{"formula": "CsNaO", "sg": "#198", "xc": "PBEsol", "density [g/cm3]": 4.49, "energy relative to competing phases [meV atom⁻¹]": 27}
{"formula": "B11Cs3H2Si", "sg": "#12", "xc": "r2SCAN+rVV10", "density [g/cm3]": 3.72, "energy relative to competing phases [meV atom⁻¹]": 43, "cohesive energy per atom [eV/atom]": 4.93}